We ran rev-vdW-DF2 on subsurface interstitial P under the W(110) surface (1.8 P atoms/nm², most stable site 2.15 to 4.3 Å deep) and found that its maximum host-atom displacement Δr_max is 0.54 angstrom and its energy penalty for host lattice deformation is 4.77 eV.
When selenium at a substitutional site (SeGe) in diamond-cubic Ge (with 1 × 10²⁰ cm⁻³ of charge-neutral defects) is calculated with HSE06 (partly with r2SCAN force constants) + T-matrix and Boltzmann transport (remark: the same calculation in r2SCAN missed its lab check; rough, as its electronic state depends on the k-points; the force constants are rough), the mode-averaged phonon-defect scattering rate at ν = 0.5 THz is 0.11 ns⁻¹, the mode-averaged phonon-defect scattering rate at ν = 1 THz is 2.2 ns⁻¹, the mode-averaged phonon-defect scattering rate at ν = 1.5 THz is 19 ns⁻¹, the mode-averaged phonon-defect scattering rate at ν = 2 THz is 75 ns⁻¹, the mode-averaged phonon-defect scattering rate at ν = 3 THz is 37 ns⁻¹ and the mode-averaged phonon-defect scattering rate at ν = 4 THz is 26 ns⁻¹.
We ran LAK ΔSCF on r2SCAN geometries on an In atom (with a share of the trapped electrons; neighbours O at 2.07, 2.28, 2.29 and 2.37 Å; nearest metal Zn at 2.73 Å; 2.83 Å from the defect) at interstitial H (charge -1; as a hydroxyl; nearest metals Zn at 2.4 Å, Ga at 2.4 Å, Ga at 2.5 Å, Ga at 2.6 Å and In at 2.7 Å) in amorphous InGaZnO4 of low density (5.53 g/cm³) (remark: not checked against measurements; a learned potential made the glass; metals trap two of the electrons, and in HSE06 such forms are almost never as stable as charge +1; includes a lasting rearrangement of the glass; without the cell's charged background, about 0.2 eV higher per unit of positive charge) and found that its EB(In 3d) − ⟨EB(In 3d, defect-free film)⟩ is -0.44 eV.
When an oxygen–zirconium divacancy (VO–VZr) in monoclinic ZrO2 (#14) (most stable geometry for each charge state) is calculated with DD-r2SCAN (remark: the supercell may bias an open shell's anisotropy; not checked against measurements), the lowest principal value of the force dipole tensor at defect charge q = -3, Fermi level at the top of the valence band (positive when it dilates the crystal) is 1.9 eV, the intermediate principal value of the elastic dipole tensor (positive = expansive) for charge state -3, Fermi level at the VBM is 4.8 eV and the P_max(q = -3, EF = E_VBM), largest eigenvalue of the elastic dipole tensor (positive = expansion) is 17.3 eV.
When the etch step COF2(g) → COF (on 1 O and 1 Zn) + F (on 2 Zn) (COF2 breaking its C-F bond) on clean wurtzite ZnO(10-10) surface (simulation cell of 1.34 nm²) is calculated with RPBE//r2SCAN+rVV10 (remark: not checked against measurements; the path starts from an adduct; the saddle covers only a later part of the step), the activation energy Ea with respect to the adsorbed reactant state is 0.21 eV and the ETS (relative to separated reactants) is -0.25 eV.
When the reaction Si-Si + NH3 → Si-NH2 + H-Si of one molecule with one Si-Si bond in amorphous SiOₓ with x = 1.5 (modelled as Si44O66) (at one 2.42 Å bond picked for a low transition state, with the attacked Si bonded to 2 O and 2 Si, and the leaving Si to 2 O and 2 Si at angles of 102°, 111° and 117° to the bond) is calculated with PBE0-D3(BJ) on r2SCAN+rVV10 geometries (remark: barely checked against measurements; the glass is a bond-switching model; probably about 0.2 eV too low, to judge by coupled cluster on molecules), the transition-state energy relative to the gas-phase molecule and pristine glass is 1.05 eV and the Ea (from the molecule's lowest state next to the bond) is 1.28 eV.
When the surface reaction H2O(ads) + O(ads) → 2 OH(ads) on Ir(111) is calculated with harmonic transition-state theory on optB88-vdW//rev-vdW-DF2 (remark: the same calculation in rev-vdW-DF2 missed its lab check on barriers), the log10 of the forward reaction rate per site in s⁻¹ at unit coverages and 200 °C is 6.8, the log10 of the forward reaction rate per site in s⁻¹ at unit coverages and 300 °C is 7.8 and the log10 of the forward reaction rate per site in s⁻¹ at unit coverages and 400 °C is 8.4.
When interstitial Y in organosilicate glass (SiCOH) with a CH3/Si ratio of 2/3 (net charge +2, Fermi energy at midgap, cell average over ground-state sites) is calculated with r2SCAN+rVV10 on r2SCAN geometries (remark: not checked against measurements; the glass is a bond-switching model), the formation energy in the Y-rich limit (bulk Y reference) is 0.57 eV and the solution energy relative to a free Y atom is -3.76 eV.
We ran rev-vdW-DF2 on the reaction Mo(EtCp)* + H* → Mo* + EtCpH* on Mo(110) (EtCpH: 1-ethylcyclopentadiene) (remark: this method missed its lab check; the saddle is only one stage's, and another may be higher; DFT didn't follow the whole path) and found that its activation barrier with respect to the separately adsorbed reactants is 1.87 eV.
We ran r2SCAN on an O atom (bonded to 2 In and 2 Zn; 3.30 Å from the defect) at interstitial H (charge -1; as H on metal; nearest metals In at 1.8 Å, Zn at 2.3 Å, Zn at 2.7 Å, Zn at 2.9 Å and Zn at 3.0 Å) in amorphous In-Zn mixed oxide with a molar In-to-Zn ratio of 1:1 (remark: not checked against measurements; a learned potential made the glass; usually not the lowest form at this charge; includes a lasting rearrangement of the glass; without the cell's charged background, about 0.2 eV higher per unit of positive charge; with the core hole its sign may differ) and found that its initial-state O 1s core-level binding energy shift relative to the O average in the defect-free film is 0.02 eV and its initial-state O 1s core-level binding energy shift relative to the same atom in the defect-free structure is -0.01 eV.
When substitutional molybdenum on the germanium site (MoGe) in argutite (GeO2) is calculated with DD-RSH-CAM, the zero-phonon line for hole capture in charge state 0 is 3.08 eV, the structural relaxation energy after a defect of charge 0 captures a hole is 0.91 eV, the average phonon energy ⟨ħω⟩ for hole trapping at a defect of charge 0 is 96 meV, the lower bound on the HR factor for hole capture at charge 0 is 9.5, the classical NMP hole-capture barrier (initial charge state 0) is 1.30 eV and the PL band maximum ħω_max for radiative capture of a VBM hole in charge state 0 is 2.17 eV.
When the etch step SF4(g) → F (on 1 Ti) + SF3 (on 1 O) (SF4 breaking its S-F bond) on bare rutile TiO2(110) (1.15 nm² cell) is calculated with RPBE//r2SCAN+rVV10 (remark: not checked against measurements; sensitive to the slab's thickness), the E_ads before reaction (negative = bound) is 0.18 eV and the reaction energy with the separated reactants as the zero of energy is -0.54 eV.
We ran RPBE//rev-vdW-DF2 on Ti(N(CH3)2)2(HCl)(NH) adsorbed on N/Ti-terminated TiN(100) (remark: the same calculation in rev-vdW-DF2 missed its lab check) and found that its ΔEf (vs. Ti(s), CH4(g), NH3(g), HCl(g), H2(g)) is 3.44 eV.
We ran ωB97M-V//ωB97X-D3(BJ) on the reaction N2H2(g) + e⁻ → NH⁺(g) + NH(g) + 2e⁻ (parent molecule: diazene) (remark: a ground state's spin is unsure) and found that its thermodynamic threshold (T = 0 K) is 18.68 eV.
We ran CCSD(T)//ωB97X-D3(BJ) on the gas-phase dissociation Si2H4 → SiH2 + SiH2 (parent molecule: disilene) (remark: not checked against measurements) and found that its bond dissociation energy at 0 K is 2.56 eV.
When interstitial N at the coincidence interface of B20 CoSi(001) with Ru(0001) (Γ = 1/0.96 atoms/nm², 5:15 interface supercell, twisted by 11.6°, Ru lattice strained 2.5% and -1.4%) is calculated with r2SCAN (remark: this method missed its lab check; an idealized interface, with no sites tried inside the Ru; the host has moments that may be an artifact; the interface was relaxed in a higher electronic state; the conductor would break within itself first), the Rice-Wang strengthening energy per solute atom (positive = strengthening, negative = embrittling), solute remaining on the CoSi surface is -1.15 eV and the solute effect on work of separation, ΔW_sep per unit area, solute on the CoSi cleavage surface is -0.19 J/m².
When an H atom (of a hydroxyl; nearest O at 0.997 and 1.78 Å; its O has In at 2.10 Å (which has 5 O), In at 2.17 Å (5 O), In at 2.27 Å (6 O)) at interstitial H (charge +1; as a hydroxyl; nearest metals In at 2.4 Å, In at 2.5 Å, Ga at 2.6 Å, In at 2.8 Å and In at 3.0 Å) in non-crystalline In–Ga–Zn oxide with [In]:[Ga]:[Zn] = 2:1:1 is calculated with HSE06 on r2SCAN geometries (remark: such values missed their lab check, which had only other elements; a learned potential made the glass), the nuclear quadrupole coupling constant C_Q of ²H is 0.202 MHz and the asymmetry ηQ of the quadrupole coupling tensor is 0.10.
When the Ge recoil in ordered Si0.5Ge0.5 (#216) (single 18.8 eV recoil along [0.17 -1 0.01] in a 144-atom cell at 0 K, 4-fold Si coordination, launched 48° from the vector to a bonded neighbour, initial line of flight passing 1.6 Å from the Si atom 4.3 Å ahead) is calculated with RPBE on r2SCAN geometries (remark: not checked against measurements), the excess energy of the relaxed damaged cell over the undamaged cell is 5.50 eV.
When a neutral He atom interacting with a neutral Mo atom in vacuum (lowest electronic state found, classical scattering, repulsive part of the potential, vs. center-of-mass energy) is calculated with scalar-relativistic ωB97M-V (remark: not checked against measurements), the elastic momentum-transfer cross section Qm at 100 eV is 1.60 Å², the elastic momentum-transfer cross section Qm at 300 eV is 0.810 Å², the elastic momentum-transfer cross section Qm at 1000 eV is 0.325 Å² and the elastic momentum-transfer cross section Qm at 3000 eV is 0.113 Å².
We ran B2GP-PLYP-D3(BJ)//ωB97X-D3(BJ) on the gas-phase dissociation MoCl4(NCMe)2 → MoCl3(NCMe)2 + Cl (NCMe: acetonitrile) (remark: not checked against measurements) and found that its bond dissociation energy at 0 K is 2.96 eV.
When interstitial B at the (101) twin grain boundary in C54-phase TiSi2 (1 solute atom per 0.80 nm², axes chosen with a < b < c) is calculated with PBEsol (remark: not checked against measurements), the E_seg at the most stable site, relative to a bulk TiSi2 interstitial site (negative = bound) is 0.22 eV.
We ran RPBE//rev-vdW-DF2 on Al(CH3)ClF on the Al-terminated (100) surface of RuAl (remark: the same calculation in rev-vdW-DF2 missed its lab check) and found that its adsorption energy ΔE_ads (exothermic negative) is -1.56 eV and its ΔEf (vs. Al(s), CH4(g), HCl(g), HF(g), H2(g)) is -3.21 eV.
When a complex of substitutional carbon on the silicon site and a hydrogen interstitial defect (C(Si)–H(i)) in β-Si3N4 (#176) (overall spin moment 1 μB when the defect charge is -2, 0 μB when it is -3, metastable arrangement when it is -3) is calculated with HSE06 + one-dimensional multiphonon theory (remark: it has rearranged away from the named sites; one charge is never the lowest (negative U); from an extrapolated curve; other routes probably dominate; depends on where the coupling is taken; such values missed their lab check badly, and real capture can be far faster), the direct non-radiative multiphonon capture cross-section for holes at 300 K, defect initially in charge state -3 is 6.2e-21 cm², the direct non-radiative multiphonon capture cross-section for holes at 150 K, defect initially in charge state -3 is 7.2e-21 cm², the direct non-radiative multiphonon capture cross-section for holes at 450 K, defect initially in charge state -3 is 1.2e-20 cm², the direct multiphonon hole capture coefficient at 300 K for the defect in charge state -3 is 7.2e-14 cm³/s and the Ea of the hole-capture cross-section σp(T) around 300 K (initial charge state q = -3) is 0.02 eV.
When wurtzite Al0.67Sc0.33N alloyed with Ca and Si at 4.17% and 4.17% of the cation sites, respectively (0 GPa, Al28Sc16Si2Ca2N48 quasirandom supercell, single configuration, one polar domain) is calculated with r2SCAN (remark: not checked against measurements), the stiffness coefficient C11 is 289 GPa, the stiffness coefficient C12 is 140 GPa, the stiffness coefficient C13 is 129 GPa, the stiffness coefficient C33 is 209 GPa and the stiffness coefficient C44 is 94 GPa.